Simulation summary

Ti(C2O4)2(OH)2²⁻ (aq), distorted octahedral, singlet, ligand bound by 4 carboxyl O; ligand, in any protonation state: oxalate by B3LYP-D4/C-PCM with no outer waters => shortest Ti–O bond distance to the ligand's carboxyl O 2.016 Å, longest Ti–O(carboxyl) bond length 2.090 Å, length of the Ti–O(H) bond 1.827 Å
aqueous [TiO(C7H3NO4)(H2O)3] complex, pentagonal bipyramidal, singlet, ligand bound by 2 carboxyl O and 1 ring N; ligand, in any protonation state: dipicolinate by B3LYP-D4/C-PCM with no outer waters => shortest Ti–O bond distance to the ligand's carboxyl O 2.094 Å, longest Ti–O(carboxyl) bond length 2.100 Å, Ti–N(ring) bond length 2.183 Å, d(Ti–O_oxo) 1.643 Å, shortest Ti–O(water) distance 2.203 Å, largest Ti–Ow bond distance 2.330 Å